Calculated properties

Formula, Space group, Theory, Result
orthorhombic Rb2SiAs2, "Ibam, orthorhombic", r2SCAN+rVV10, zz component of the As electric-field-gradient tensor in its principal axis system -16.5 ×10²¹ V/m²; EFG asymmetry parameter η at the As site 0.93; magnitude of CQ(As) 124 MHz; As NQR frequency ν_NQR (highest line) 70.4 MHz
PrFe4B4, P42/n, r2SCAN, zz component of the Fe electric-field-gradient tensor in its principal axis system -5.92 ×10²¹ V/m²; EFG asymmetry parameter η at the Fe site 0.56; zz component of the B electric-field-gradient tensor in its principal axis system 1.15 ×10²¹ V/m²; EFG asymmetry parameter η at the B site 0.26; magnitude of CQ(B) 1.13 MHz; B NQR frequency ν_NQR (highest line) 0.570 MHz
Rb2ZrI4Br2, I4/mmm, r2SCAN+rVV10, zz component of the Rb electric-field-gradient tensor in its principal axis system -0.28 ×10²¹ V/m²; EFG asymmetry parameter η at the Rb site 0.00; magnitude of CQ(Rb) 0.912 MHz; Rb NQR frequency ν_NQR (highest line) 0.456 MHz; zz component of the Zr electric-field-gradient tensor in its principal axis system -6.36 ×10²¹ V/m²; EFG asymmetry parameter η at the Zr site 0.00
La6CoIrPt2, R3, r2SCAN, zz component of the Co electric-field-gradient tensor in its principal axis system 0.60 ×10²¹ V/m²; EFG asymmetry parameter η at the Co site 0.00; magnitude of CQ(Co) 6.06 MHz; Co NQR frequency ν_NQR (highest line) 1.30 MHz
hexagonal IrSc3Y3Si2, "P-62m, hexagonal", r2SCAN, zz component of the Y electric-field-gradient tensor in its principal axis system 0.84 ×10²¹ V/m²; EFG asymmetry parameter η at the Y site 0.17; zz component of the Sc electric-field-gradient tensor in its principal axis system 2.73 ×10²¹ V/m²; EFG asymmetry parameter η at the Sc site 0.36; magnitude of CQ(Sc) 14.5 MHz; Sc NQR frequency ν_NQR (highest line) 3.07 MHz
rhombohedral Cu2Fe7Y3, "R-3m, rhombohedral", r2SCAN, zz component of the Cu electric-field-gradient tensor in its principal axis system -5.44 ×10²¹ V/m²; EFG asymmetry parameter η at the Cu site 0.00; magnitude of CQ(Cu) 28.9 MHz; Cu NQR frequency ν_NQR (highest line) 14.5 MHz
trigonal Pd2NiF9, "P321, trigonal", r2SCAN+U, zz component of the Ni electric-field-gradient tensor in its principal axis system -3.05 ×10²¹ V/m²; EFG asymmetry parameter η at the Ni site 0.33; magnitude of CQ(Ni) 11.9 MHz; Ni NQR frequency ν_NQR (highest line) 6.08 MHz
monoclinic Pd3Ca2Sr2, "C2/m, monoclinic", r2SCAN, zz component of the Sr electric-field-gradient tensor in its principal axis system 4.90 ×10²¹ V/m²; EFG asymmetry parameter η at the Sr site 0.30; magnitude of CQ(Sr) 36.1 MHz; Sr NQR frequency ν_NQR (highest line) 5.97 MHz; zz component of the Ca electric-field-gradient tensor in its principal axis system -3.06 ×10²¹ V/m²; EFG asymmetry parameter η at the Ca site 0.25
Ca4Au5Zn2, P2/m, r2SCAN, zz component of the Zn electric-field-gradient tensor in its principal axis system 5.76 ×10²¹ V/m²; EFG asymmetry parameter η at the Zn site 0.21; magnitude of CQ(Zn) 17.0 MHz; Zn NQR frequency ν_NQR (highest line) 5.06 MHz
monoclinic TiSrGe2O7, "C2, monoclinic", r2SCAN, zz component of the Sr electric-field-gradient tensor in its principal axis system -11.3 ×10²¹ V/m²; EFG asymmetry parameter η at the Sr site 0.92; magnitude of CQ(Sr) 83.5 MHz; Sr NQR frequency ν_NQR (highest line) 12.9 MHz; zz component of the Ti electric-field-gradient tensor in its principal axis system -5.54 ×10²¹ V/m²; EFG asymmetry parameter η at the Ti site 0.15
AgZn3Ga3, P63/m, r2SCAN, zz component of the Ag electric-field-gradient tensor in its principal axis system -0.89 ×10²¹ V/m²; EFG asymmetry parameter η at the Ag site 0.00; zz component of the Zn electric-field-gradient tensor in its principal axis system 3.64 ×10²¹ V/m²; EFG asymmetry parameter η at the Zn site 0.17; magnitude of CQ(Zn) 10.7 MHz; Zn NQR frequency ν_NQR (highest line) 3.20 MHz
monoclinic RhTa2Se6, "C2/m, monoclinic", r2SCAN+rVV10, zz component of the Rh electric-field-gradient tensor in its principal axis system 6.93 ×10²¹ V/m²; EFG asymmetry parameter η at the Rh site 0.65; zz component of the Ta electric-field-gradient tensor in its principal axis system 7.22 ×10²¹ V/m²; EFG asymmetry parameter η at the Ta site 0.81; magnitude of CQ(Ta) 553 MHz; Ta NQR frequency ν_NQR (highest line) 110 MHz
monoclinic CrK2RbF8, "P2/m, monoclinic", r2SCAN+U, zz component of the Rb electric-field-gradient tensor in its principal axis system 3.70 ×10²¹ V/m²; EFG asymmetry parameter η at the Rb site 0.26; magnitude of CQ(Rb) 11.9 MHz; Rb NQR frequency ν_NQR (highest line) 6.03 MHz; zz component of the K electric-field-gradient tensor in its principal axis system -1.33 ×10²¹ V/m²; EFG asymmetry parameter η at the K site 0.98
tetragonal ordered LaNiGe0.5Si0.5, "P4mm, tetragonal", r2SCAN, zz component of the Ni electric-field-gradient tensor in its principal axis system 0.92 ×10²¹ V/m²; EFG asymmetry parameter η at the Ni site 0.49; magnitude of CQ(Ni) 3.61 MHz; Ni NQR frequency ν_NQR (highest line) 1.88 MHz; zz component of the Ge electric-field-gradient tensor in its principal axis system 1.98 ×10²¹ V/m²; EFG asymmetry parameter η at the Ge site 0.00
orthorhombic GaGd, "Cmcm, orthorhombic", r2SCAN, zz component of the Gd electric-field-gradient tensor in its principal axis system 2.49 ×10²¹ V/m²; EFG asymmetry parameter η at the Gd site 0.60; magnitude of CQ(Gd) 76.4 MHz; Gd NQR frequency ν_NQR (highest line) 40.5 MHz; zz component of the Ga electric-field-gradient tensor in its principal axis system 1.04 ×10²¹ V/m²; EFG asymmetry parameter η at the Ga site 0.39
trigonal ZrTlKBr6, "P-31c, trigonal", r2SCAN+rVV10, zz component of the Zr electric-field-gradient tensor in its principal axis system 0.112 ×10²¹ V/m²; EFG asymmetry parameter η at the Zr site 0.00; magnitude of CQ(Zr) 0.475 MHz; Zr NQR frequency ν_NQR (highest line) 0.142 MHz; zz component of the Br electric-field-gradient tensor in its principal axis system 12.8 ×10²¹ V/m²; EFG asymmetry parameter η at the Br site 0.72
tetragonal Sn4Rh3NiCa2, "P-4m2, tetragonal", r2SCAN, zz component of the Ca electric-field-gradient tensor in its principal axis system 0.86 ×10²¹ V/m²; EFG asymmetry parameter η at the Ca site 0.28; magnitude of CQ(Ca) 0.846 MHz; Ca NQR frequency ν_NQR (highest line) 0.180 MHz; zz component of the Ni electric-field-gradient tensor in its principal axis system 0.76 ×10²¹ V/m²; EFG asymmetry parameter η at the Ni site 0.00
hexagonal V3CsF9, "P6/mmm, hexagonal", r2SCAN+U, zz component of the Cs electric-field-gradient tensor in its principal axis system 4.76 ×10²¹ V/m²; EFG asymmetry parameter η at the Cs site 0.00; magnitude of CQ(Cs) 0.395 MHz; Cs NQR frequency ν_NQR (highest line) 0.085 MHz; zz component of the V electric-field-gradient tensor in its principal axis system -5.20 ×10²¹ V/m²; EFG asymmetry parameter η at the V site 0.30
tetragonal Sn2InAu3, "I4/mmm, tetragonal", r2SCAN, zz component of the In electric-field-gradient tensor in its principal axis system -1.33 ×10²¹ V/m²; EFG asymmetry parameter η at the In site 0.00; magnitude of CQ(In) 24.9 MHz; In NQR frequency ν_NQR (highest line) 4.15 MHz; zz component of the Sn electric-field-gradient tensor in its principal axis system -1.51 ×10²¹ V/m²; EFG asymmetry parameter η at the Sn site 0.00
orthorhombic In2RhLa5, "Pbam, orthorhombic", r2SCAN, zz component of the Rh electric-field-gradient tensor in its principal axis system 19.4 ×10²¹ V/m²; EFG asymmetry parameter η at the Rh site 0.31; zz component of the In electric-field-gradient tensor in its principal axis system 4.78 ×10²¹ V/m²; EFG asymmetry parameter η at the In site 0.78; magnitude of CQ(In) 89.2 MHz; In NQR frequency ν_NQR (highest line) 14.1 MHz
Cr2Pd9Ag, P4/mmm, r2SCAN, zz component of the Cr electric-field-gradient tensor in its principal axis system 0.71 ×10²¹ V/m²; EFG asymmetry parameter η at the Cr site 0.00; magnitude of CQ(Cr) 2.57 MHz; Cr NQR frequency ν_NQR (highest line) 1.29 MHz; zz component of the Ag electric-field-gradient tensor in its principal axis system 1.02 ×10²¹ V/m²; EFG asymmetry parameter η at the Ag site 0.00
tetragonal RhNiNb2, "P4/mmm, tetragonal", r2SCAN, zz component of the Nb electric-field-gradient tensor in its principal axis system -2.13 ×10²¹ V/m²; EFG asymmetry parameter η at the Nb site 0.23; magnitude of CQ(Nb) 16.4 MHz; Nb NQR frequency ν_NQR (highest line) 2.73 MHz; zz component of the Ni electric-field-gradient tensor in its principal axis system -1.71 ×10²¹ V/m²; EFG asymmetry parameter η at the Ni site 0.00
CaY2Zn9, R-3m, r2SCAN, zz component of the Ca electric-field-gradient tensor in its principal axis system 0.68 ×10²¹ V/m²; EFG asymmetry parameter η at the Ca site 0.00; magnitude of CQ(Ca) 0.667 MHz; Ca NQR frequency ν_NQR (highest line) 0.143 MHz; zz component of the Y electric-field-gradient tensor in its principal axis system 0.79 ×10²¹ V/m²; EFG asymmetry parameter η at the Y site 0.00
tetragonal Sn2KCl5, "I4/mcm, tetragonal", r2SCAN+rVV10, zz component of the K electric-field-gradient tensor in its principal axis system 0.45 ×10²¹ V/m²; EFG asymmetry parameter η at the K site 0.00; magnitude of CQ(K) 0.658 MHz; K NQR frequency ν_NQR (highest line) 0.329 MHz; zz component of the Sn electric-field-gradient tensor in its principal axis system 13.7 ×10²¹ V/m²; EFG asymmetry parameter η at the Sn site 0.76